We ran WC on monoclinic Cd$_{5}$HgO$_{6}$ (space group C2/m) and found that its N(E) within ~0.4 eV of E$_{F}$ is 0.298 states/eV per atom.